gaseous SiH(NMe2), name: (dimethylamido)hydridosilicon by B2GP-PLYP-D3(BJ)//ωB97X-D3(BJ) (remark: not checked against measurements) => vertical IP 8.32 eV, AIE 7.92 eV
gaseous TaCl5(SMe2), name: pentachloro(dimethyl sulfide)tantalum by r2SCAN-D4//ωB97X-D3(BJ) (remark: not checked against measurements) => vertical IP 9.51 eV, vertical EA 1.81 eV, electron affinity E(optimized neutral) − E(optimized anion) 2.15 eV, VDE of the anion 2.40 eV
gaseous MoO2Me, name: methyldioxomolybdenum by PBE0-D3(BJ)//ωB97X-D3(BJ) (remark: not checked against measurements) => vertical IP 8.88 eV, AIE 8.59 eV, vertical EA 1.41 eV
gaseous SnHBr2, name: dibromohydridotin by CCSD(T)//ωB97X-D3(BJ) (remark: not checked against measurements) => vertical IP 8.78 eV, AIE 7.94 eV, vertical EA 2.62 eV, electron affinity E(optimized neutral) − E(optimized anion) 3.34 eV, VDE of the anion 3.76 eV